short-circuited Nb(001)/Hf0.5Zr0.5O2(001)/Nb(001) capacitor with the film in the ferroelectric Pca2_1 phase, single-domain ordered-alloy slab with 8 cation planes, bcc niobium strained to fit it, atomically abrupt interfaces, polarization measured from the cubic fluorite structure
functional: r2SCAN+rVV10
remark: not checked against measurements
zero-field out-of-plane polarisation of the structure at the film centre, referenced to the cubic fluorite phase: 51.3 μC cm⁻²
electric displacement at the centre of the film: 50.4 μC cm⁻²
through-thickness strain in the middle of the film relative to bulk strained to the same in-plane lattice: 0.0 %
average out-of-plane polar displacement of cations relative to anions in the bulk: 0.29 Å

a shorted capacitor of polar (Pca21) ZrO2 (001) between W(110) electrodes, 8 cation planes thick, bcc W strained to fit the film, abrupt single-domain model, polarization counted from cubic fluorite, with 1/2 H added for each outermost cation at its top interface, polarized toward the top interface
functional: r2SCAN+rVV10
remark: not checked against measurements
zero-field out-of-plane polarisation of the structure at the film centre, referenced to the cubic fluorite phase: 55.3 μC cm⁻²
electric displacement at the centre of the film: 55.7 μC cm⁻²
through-thickness strain in the middle of the film relative to bulk strained to the same in-plane lattice: -0.2 %
average out-of-plane polar displacement of cations relative to anions in the bulk: 0.29 Å

a shorted capacitor of polar (Pca21) Hf0.5Zr0.5O2 (111) between Rh(111) electrodes, 6 cation planes thick, ordered alloy, fcc Rh strained to fit the film, abrupt single-domain model, polarization counted from cubic fluorite, with 1/2 H added for each outermost cation at its top interface, polarized toward the top interface
functional: r2SCAN+rVV10
remark: not checked against measurements
zero-field out-of-plane polarisation of the structure at the film centre, referenced to the cubic fluorite phase: 33.7 μC cm⁻²
electric displacement at the centre of the film: 34.1 μC cm⁻²
through-thickness strain in the middle of the film relative to bulk strained to the same in-plane lattice: 0.0 %
average out-of-plane polar displacement of cations relative to anions in the bulk: 0.17 Å

wurtzite Ga0.67Sc0.33N(0001) capacitor with short-circuited Mo(110) electrodes, thickness 8 cation planes, ordered alloy, minority cation in zigzag chains, electrode bcc Mo strained to match the film, single polar domain
functional: r2SCAN+rVV10
remark: not checked against measurements; the electrode is strained by up to 5.2%; an interface reacted
P⊥ (E = 0, mid-film structure, vs. layered hexagonal): 116.5 μC cm⁻²
electric displacement at the centre of the film: 116.9 μC cm⁻²
through-thickness strain in the middle of the film relative to bulk strained to the same in-plane lattice: 0.3 %